With rev-vdW-DF2, we obtain for Al(CH3)3Br on Mo(321) (remark: some starts fell apart, so it may be short-lived) a shortest bond from adsorbate Br to surface Mo of 2.70 Å, a shortest bond from adsorbate C to surface Mo of 2.60 Å, a Al-Br bond length within the adsorbate of 2.71 Å and a longest Al-C bond length within the adsorbate of 2.02 Å.